Al<sub>4</sub>CuNi<sub>2</sub>Co (Pmmm, orthorhombic) was studied in DFT (PBE), where its formation energy equals -0.53 eV/atom.

Within SevenNet-0 (machine-learned potential), SnSb<sub>2</sub>O<sub>6</sub> (R3, rhombohedral) (R3 atomic arrangement with 45% mixed pairs) is found to have an energy relative to the R3 order with 50% unlike pairs of -9.040 meV/atom.

Within DFT (r2SCAN), Sn2GeSi2 (Imm2) (-1.2% uniaxial strain along [100]) is found to have a density of states within about 0.2 eV of the Fermi level of 0.047 states/eV per atom, an energy relative to the unstrained cell of 1.280 meV/atom and a uniaxial stress, positive in tension of -1.236 GPa.

Within MACE-MPA-0 (machine-learned potential), Fe<sub>2</sub>Li<sub>2</sub>PAs (P4mm, tetragonal) is found to have a formation energy of -0.54 eV/atom.

A sheet of ZrSnS4 (on the lattice of ZrSnSe4) was studied in hybrid DFT (HSE06), where its electron affinity equals 6.08 eV.

GeBi<sub>2</sub>Sb<sub>2</sub>S<sub>7</sub> (P3m1, trigonal) was studied in DFT (r2SCAN) (remark: doubtful: it includes the strain energy of another functional's geometry), where its formation energy equals -0.29 eV/atom.

MnP-type FeP (Pnma, orthorhombic) was studied in r2SCAN+rVV10, where its magnetic moment equals 0.00 μB/atom.

Within DFT (PBE), Ru<sub>2</sub>PS<sub>2</sub>Br (P2<sub>1</sub>, monoclinic) (ε<sub>biax</sub> = +0.75% in the (001) plane) (remark: doubtful: the average over energy may be far from the value at the Fermi level itself, and can even change the other way) is found to have a density of states within about 0.4 eV of the Fermi level of 0.213 states/eV per atom.